Calculated properties

Task: estimate the PBEsol ΔSCF on r2SCAN geometries result for the vacancy-Cd pair (V_P–Cd_In) in indium(III) phosphide (charge +2, atom: Cd with 3 P at 2.48 Å, part of the defect) (remark: such values missed their lab check, which had only other elements; one k-point can split like atoms by about 0.3 eV).
Answer: Cd 3d core-level shift with respect to Cd_In in the -1 charge state 1.20 eV

Task: estimate the r2SCAN ΔSCF result for Hf substituting for Cd in cadmium telluride (charge +2, atom: Cd with 4 Te at 2.81 to 2.98 Å, 4.7 Å from the defect) (remark: such values missed their lab check, which had only other elements).
Answer: Cd 3d core-electron binding energy shift (ΔCEBE) relative to the pristine lattice 0.57 eV, Cd 3d initial-state CLS vs. defect-free bulk 0.58 eV and final-state relaxation contribution to the Cd 3d BE shift from the perfect-lattice value -0.01 eV

Task: estimate the r2SCAN ΔSCF result for Cd on Ga's site next to a vacancy of Ga in zinc-blende GaP [F-43m] (charge -2, atom: Cd with 4 P at 2.50 to 2.76 Å, part of the defect) (remark: such values missed their lab check, which had only other elements; one k-point can split like atoms by about 0.3 eV).
Answer: Cd 3d core-level shift with respect to Cd_Ga in the -1 charge state 0.12 eV, initial-state Cd 3d binding-energy shift with respect to the Cd_Ga defect with charge -1 0.04 eV and core-hole screening contribution to the Cd 3d binding-energy shift with respect to substitutional Cd_Ga with charge -1 0.08 eV